Calculated properties

## Pb$_6$CdTeO$_{10}$ (001) surface [C222$_1$], top layer Pb, then half a layer of O and O, from the bulk band edges
r2SCAN results
electron affinity: 2.89 eV

## beta-dibarium titanate (010) surface, top layer half a layer of Ba$_2$O$_2$, then Ba, 2 O, Ti, O, O, Ti, 2 O, Ba and Ba$_2$O$_2$, from the bulk band edges
r2SCAN results
electron affinity: -0.28 eV

## Dy$_3$GaS$_6$ (110) surface [Cmc2$_1$], top layer S, then Dy, from the bulk band edges
r2SCAN results
remark: 4f levels left out
electron affinity: 3.50 eV

## GeSb$_4$S$_7$ (001) surface [P2$_1$/m], top layer S, then Sb, from the bulk band edges
HSE06 results
electron affinity: 4.17 eV

## Rb2AgNbS4 [Fddd], (010) surface, ending in 2 S over Rb2AgNb, from the bulk band edges
r²SCAN+rVV10 results
electron affinity: 3.17 eV

## Cs2YbCl4 [I4/mmm], (110) surface, ending in half a plane of Cl over Cs2YbCl2, from the bulk band edges
HSE06 results
electron affinity: 1.47 eV

## CaFe2O4-type strontium yttrate (100) surface, top layer half a layer of Sr, then O, from the bulk band edges
r2SCAN results
electron affinity: -0.45 eV

## Ba$_3$Ca$_2$Si$_2$N$_6$ (11$\bar{1}$) surface [C2/c], top layer half a layer of Ca, then N, from the bulk band edges
HSE06 results
electron affinity: -0.40 eV